{"formula": "rhombohedral CaTiAs₂", "sg": "No. 166", "xc": "DFT (r2SCAN)", "unscreened plasma energy of the conduction electrons [eV]": 2.60, "minimum unscreened plasma energy over polarizations [eV]": 2.20, "lowest plasmon frequency [eV]": 17.00, "solar absorptance α_s (opaque) [%]": 57, "visible light transmittance of a 10 nm film [%]": 43, "energy width ΔE of the hyperbolic window [eV]": 0.00}
{"formula": "hexagonal Ba₂LaZn₆", "sg": "No. 191", "xc": "DFT (r2SCAN)", "unscreened plasma energy of the conduction electrons [eV]": 3.56, "minimum unscreened plasma energy over polarizations [eV]": 3.48, "lowest plasmon frequency [eV]": 10.51, "quasi-static Q_LSPR (−ε_1/ε_2) at 633 nm": 1.0, "solar absorptance α_s (opaque) [%]": 34, "visible light transmittance of a 10 nm film [%]": 48}
{"formula": "La4PtTeSe2", "sg": "P2/m", "xc": "r2SCAN+rVV10", "unscreened plasma energy of the conduction electrons [eV]": 2.49, "minimum unscreened plasma energy over polarizations [eV]": 1.82, "lowest plasmon frequency [eV]": 11.24, "solar absorptance α_s (opaque) [%]": 61, "visible light transmittance of a 10 nm film [%]": 72, "energy width ΔE of the hyperbolic window [eV]": 0.00}
{"formula": "Sr2Ag3In", "sg": "Cm", "xc": "DFT (r2SCAN)", "unscreened plasma energy of the conduction electrons [eV]": 3.32, "minimum unscreened plasma energy over polarizations [eV]": 2.67, "lowest plasmon frequency [eV]": 8.34, "quasi-static Q_LSPR (−ε_1/ε_2) at 633 nm": 0.53, "solar absorptance α_s (opaque) [%]": 34, "visible light transmittance of a 10 nm film [%]": 34}
{"formula": "Mg3PdIn3", "sg": "P63/mmc", "xc": "DFT (r2SCAN)", "unscreened plasma energy of the conduction electrons [eV]": 5.83, "minimum unscreened plasma energy over polarizations [eV]": 5.38, "lowest plasmon frequency [eV]": 11.71, "quasi-static Q_LSPR (−ε_1/ε_2) at 633 nm": 0.81, "solar absorptance α_s (opaque) [%]": 22, "visible light transmittance of a 10 nm film [%]": 15}
{"formula": "hexagonal Sc₃Ni₂Zn₃", "sg": "No. 189", "xc": "DFT (r2SCAN)", "unscreened plasma energy of the conduction electrons [eV]": 3.74, "minimum unscreened plasma energy over polarizations [eV]": 2.93, "lowest plasmon frequency [eV]": 13.56, "quasi-static Q_LSPR (−ε_1/ε_2) at 633 nm": 0.40, "solar absorptance α_s (opaque) [%]": 35, "visible light transmittance of a 10 nm film [%]": 29}
{"formula": "tetragonal Rh₂PdZn₄", "sg": "No. 139", "xc": "DFT (r2SCAN)", "unscreened plasma energy of the conduction electrons [eV]": 4.26, "minimum unscreened plasma energy over polarizations [eV]": 3.65, "lowest plasmon frequency [eV]": 12.87, "quasi-static Q_LSPR (−ε_1/ε_2) at 633 nm": 0.09, "solar absorptance α_s (opaque) [%]": 42, "visible light transmittance of a 10 nm film [%]": 24}
{"formula": "orthorhombic MgCuGa", "sg": "No. 74", "xc": "DFT (r2SCAN)", "unscreened plasma energy of the conduction electrons [eV]": 6.25, "minimum unscreened plasma energy over polarizations [eV]": 5.70, "lowest plasmon frequency [eV]": 13.80, "quasi-static Q_LSPR (−ε_1/ε_2) at 633 nm": 0.87, "solar absorptance α_s (opaque) [%]": 26, "visible light transmittance of a 10 nm film [%]": 16}
{"formula": "tetragonal PdTl₂", "sg": "No. 140", "xc": "DFT (r2SCAN)", "unscreened plasma energy of the conduction electrons [eV]": 5.13, "minimum unscreened plasma energy over polarizations [eV]": 4.41, "lowest plasmon frequency [eV]": 11.10, "quasi-static Q_LSPR (−ε_1/ε_2) at 633 nm": 1.0, "solar absorptance α_s (opaque) [%]": 29, "visible light transmittance of a 10 nm film [%]": 27}
{"formula": "orthorhombic Ba₂Pd₅P₄", "sg": "No. 69", "xc": "DFT (r2SCAN)", "unscreened plasma energy of the conduction electrons [eV]": 3.18, "minimum unscreened plasma energy over polarizations [eV]": 2.95, "lowest plasmon frequency [eV]": 11.69, "solar absorptance α_s (opaque) [%]": 50, "visible light transmittance of a 10 nm film [%]": 40, "energy width ΔE of the hyperbolic window [eV]": 0.00}
{"formula": "LaAlSn", "sg": "P-6m2", "xc": "DFT (r2SCAN)", "unscreened plasma energy of the conduction electrons [eV]": 1.90, "minimum unscreened plasma energy over polarizations [eV]": 1.68, "lowest plasmon frequency [eV]": 12.95, "quasi-static Q_LSPR (−ε_1/ε_2) at 633 nm": 0.13, "solar absorptance α_s (opaque) [%]": 44, "visible light transmittance of a 10 nm film [%]": 33}
{"formula": "trigonal Zr₂Rh₃Zn", "sg": "No. 164", "xc": "DFT (r2SCAN)", "unscreened plasma energy of the conduction electrons [eV]": 3.61, "minimum unscreened plasma energy over polarizations [eV]": 3.53, "lowest plasmon frequency [eV]": 13.25, "solar absorptance α_s (opaque) [%]": 48, "visible light transmittance of a 10 nm film [%]": 31, "energy width ΔE of the hyperbolic window [eV]": 0.00}
{"formula": "cubic Ta₆AlSi", "sg": "No. 200", "xc": "DFT (r2SCAN)", "unscreened plasma energy of the conduction electrons [eV]": 4.36, "lowest plasmon frequency [eV]": 20.17, "solar absorptance α_s (opaque) [%]": 40, "visible light transmittance of a 10 nm film [%]": 17, "average interband contribution to Im(ε) in the 800–2500 nm range": 37}
{"formula": "MgRuGe4", "sg": "I4/mcm", "xc": "DFT (r2SCAN)", "unscreened plasma energy of the conduction electrons [eV]": 3.36, "minimum unscreened plasma energy over polarizations [eV]": 1.47, "lowest plasmon frequency [eV]": 18.25, "solar absorptance α_s (opaque) [%]": 43, "visible light transmittance of a 10 nm film [%]": 19, "energy width ΔE of the hyperbolic window [eV]": 0.23}
{"formula": "LaYRh4Si4", "sg": "P4/mmm", "xc": "DFT (r2SCAN)", "unscreened plasma energy of the conduction electrons [eV]": 3.77, "minimum unscreened plasma energy over polarizations [eV]": 3.45, "lowest plasmon frequency [eV]": 16.07, "quasi-static Q_LSPR (−ε_1/ε_2) at 633 nm": 0.04, "solar absorptance α_s (opaque) [%]": 44, "visible light transmittance of a 10 nm film [%]": 33}
{"formula": "cubic ScTaCo₄", "sg": "No. 216", "xc": "DFT (r2SCAN)", "unscreened plasma energy of the conduction electrons [eV]": 3.07, "lowest plasmon frequency [eV]": 16.28, "quasi-static Q_LSPR (−ε_1/ε_2) at 633 nm": 0.08, "solar absorptance α_s (opaque) [%]": 37, "visible light transmittance of a 10 nm film [%]": 15, "average interband contribution to Im(ε) in the 800–2500 nm range": 52}
{"formula": "monoclinic AgAu₄", "sg": "No. 12", "xc": "DFT (r2SCAN)", "unscreened plasma energy of the conduction electrons [eV]": 8.31, "minimum unscreened plasma energy over polarizations [eV]": 7.86, "quasi-static Q_LSPR (−ε_1/ε_2) at 633 nm": 6.6, "solar absorptance α_s (opaque) [%]": 19, "visible light transmittance of a 10 nm film [%]": 63, "energy width ΔE of the hyperbolic window [eV]": 0.00}
{"formula": "tetragonal Sr₂Pd₃PtIn₄", "sg": "No. 115", "xc": "DFT (r2SCAN)", "unscreened plasma energy of the conduction electrons [eV]": 4.69, "minimum unscreened plasma energy over polarizations [eV]": 3.33, "lowest plasmon frequency [eV]": 10.44, "quasi-static Q_LSPR (−ε_1/ε_2) at 633 nm": 1.1, "solar absorptance α_s (opaque) [%]": 30, "visible light transmittance of a 10 nm film [%]": 41}
{"formula": "cubic NiCuZnAl", "sg": "No. 216", "xc": "DFT (r2SCAN)", "unscreened plasma energy of the conduction electrons [eV]": 8.05, "lowest plasmon frequency [eV]": 16.09, "quasi-static Q_LSPR (−ε_1/ε_2) at 633 nm": 0.65, "solar absorptance α_s (opaque) [%]": 30, "visible light transmittance of a 10 nm film [%]": 54, "average interband contribution to Im(ε) in the 800–2500 nm range": 4.0}
{"formula": "orthorhombic Y₄RhSn₈", "sg": "No. 25", "xc": "DFT (r2SCAN)", "unscreened plasma energy of the conduction electrons [eV]": 3.60, "minimum unscreened plasma energy over polarizations [eV]": 2.32, "lowest plasmon frequency [eV]": 13.77, "quasi-static Q_LSPR (−ε_1/ε_2) at 633 nm": 0.00, "solar absorptance α_s (opaque) [%]": 41, "visible light transmittance of a 10 nm film [%]": 24}
{"formula": "orthorhombic RhPt₃Ga", "sg": "No. 63", "xc": "DFT (r2SCAN)", "unscreened plasma energy of the conduction electrons [eV]": 3.88, "minimum unscreened plasma energy over polarizations [eV]": 1.99, "quasi-static Q_LSPR (−ε_1/ε_2) at 633 nm": 0.32, "solar absorptance α_s (opaque) [%]": 32, "visible light transmittance of a 10 nm film [%]": 15, "energy width ΔE of the hyperbolic window [eV]": 0.00}
{"formula": "cubic TaFeIrGa", "sg": "No. 216", "xc": "DFT (r2SCAN)", "unscreened plasma energy of the conduction electrons [eV]": 2.95, "lowest plasmon frequency [eV]": 16.74, "solar absorptance α_s (opaque) [%]": 51, "visible light transmittance of a 10 nm film [%]": 23, "average interband contribution to Im(ε) in the 800–2500 nm range": 26}
{"formula": "tetragonal Zn₂InGa₂", "sg": "No. 127", "xc": "DFT (r2SCAN)", "unscreened plasma energy of the conduction electrons [eV]": 10.09, "minimum unscreened plasma energy over polarizations [eV]": 9.59, "lowest plasmon frequency [eV]": 12.36, "quasi-static Q_LSPR (−ε_1/ε_2) at 633 nm": 3.9, "solar absorptance α_s (opaque) [%]": 6, "visible light transmittance of a 10 nm film [%]": 12}
{"formula": "tetragonal ScAsTe", "sg": "No. 129", "xc": "DFT (r2SCAN)", "unscreened plasma energy of the conduction electrons [eV]": 5.14, "minimum unscreened plasma energy over polarizations [eV]": 2.41, "lowest plasmon frequency [eV]": 17.78, "solar absorptance α_s (opaque) [%]": 45, "visible light transmittance of a 10 nm film [%]": 28, "energy width ΔE of the hyperbolic window [eV]": 0.11}
{"formula": "trigonal Y₂RuZn₆", "sg": "No. 164", "xc": "DFT (r2SCAN)", "unscreened plasma energy of the conduction electrons [eV]": 3.49, "minimum unscreened plasma energy over polarizations [eV]": 3.43, "lowest plasmon frequency [eV]": 13.91, "solar absorptance α_s (opaque) [%]": 40, "visible light transmittance of a 10 nm film [%]": 17, "energy width ΔE of the hyperbolic window [eV]": 0.00}
{"formula": "orthorhombic ScAl₅", "sg": "No. 65", "xc": "DFT (r2SCAN)", "unscreened plasma energy of the conduction electrons [eV]": 5.85, "minimum unscreened plasma energy over polarizations [eV]": 5.31, "lowest plasmon frequency [eV]": 15.63, "quasi-static Q_LSPR (−ε_1/ε_2) at 633 nm": 0.41, "solar absorptance α_s (opaque) [%]": 28, "visible light transmittance of a 10 nm film [%]": 10}
{"formula": "LaAuBi2", "sg": "I4/mmm", "xc": "r2SCAN+rVV10", "unscreened plasma energy of the conduction electrons [eV]": 4.21, "minimum unscreened plasma energy over polarizations [eV]": 2.07, "lowest plasmon frequency [eV]": 12.81, "solar absorptance α_s (opaque) [%]": 40, "visible light transmittance of a 10 nm film [%]": 17, "energy width ΔE of the hyperbolic window [eV]": 0.00}
{"formula": "monoclinic SrPd₃As₂", "sg": "No. 12", "xc": "DFT (r2SCAN)", "unscreened plasma energy of the conduction electrons [eV]": 3.09, "minimum unscreened plasma energy over polarizations [eV]": 2.55, "lowest plasmon frequency [eV]": 13.89, "quasi-static Q_LSPR (−ε_1/ε_2) at 633 nm": 0.28, "solar absorptance α_s (opaque) [%]": 43, "visible light transmittance of a 10 nm film [%]": 42}
{"formula": "orthorhombic LaSc₂Ge₄", "sg": "No. 71", "xc": "DFT (r2SCAN)", "unscreened plasma energy of the conduction electrons [eV]": 2.32, "minimum unscreened plasma energy over polarizations [eV]": 1.98, "lowest plasmon frequency [eV]": 14.74, "solar absorptance α_s (opaque) [%]": 50, "visible light transmittance of a 10 nm film [%]": 31, "energy width ΔE of the hyperbolic window [eV]": 0.00}
{"formula": "orthorhombic CaPdGa₂Al", "sg": "No. 44", "xc": "DFT (r2SCAN)", "unscreened plasma energy of the conduction electrons [eV]": 6.05, "minimum unscreened plasma energy over polarizations [eV]": 5.85, "lowest plasmon frequency [eV]": 13.39, "quasi-static Q_LSPR (−ε_1/ε_2) at 633 nm": 0.49, "solar absorptance α_s (opaque) [%]": 35, "visible light transmittance of a 10 nm film [%]": 27}
{"formula": "monoclinic La₃Pd₂Al₄", "sg": "No. 12", "xc": "DFT (r2SCAN)", "unscreened plasma energy of the conduction electrons [eV]": 2.93, "minimum unscreened plasma energy over polarizations [eV]": 2.68, "lowest plasmon frequency [eV]": 12.28, "quasi-static Q_LSPR (−ε_1/ε_2) at 633 nm": 0.32, "solar absorptance α_s (opaque) [%]": 39, "visible light transmittance of a 10 nm film [%]": 28}
{"formula": "Ca5Ag4Sn", "sg": "P4/mmm", "xc": "DFT (r2SCAN)", "unscreened plasma energy of the conduction electrons [eV]": 5.40, "minimum unscreened plasma energy over polarizations [eV]": 3.67, "lowest plasmon frequency [eV]": 10.32, "quasi-static Q_LSPR (−ε_1/ε_2) at 633 nm": 1.2, "solar absorptance α_s (opaque) [%]": 30, "visible light transmittance of a 10 nm film [%]": 50}